Computed values

Ti1 W5 (0 1 0) (Cmmm), slab thickness = 20.2 Å by EAM (force field) => surface energy σ 2.68 J m-2
Al6 As3 P1 Sb2 (Pmm2), neutral Al vacancy (site 1 of 6), 24-site supercell by HSE06 hybrid DFT (remark: doubtful) => cell spin magnetic moment 0.500 Bohr magnetons, max. atomic spin moment ms 0.078 Bohr magnetons
Mg1 S3 Se1 Zn3 (0 1 0) (Cm), slab thickness = 9.7 Å by TPSS => electron affinity (EA) 3.30 eV
C1 Ge2 Si2 Sn1 (Imm2) by PET-MAD-S 1.6 (machine-learned potential) (remark: without LO-TO splitting) => maximum zone-center phonon frequency (no LO-TO splitting) 574 cm⁻¹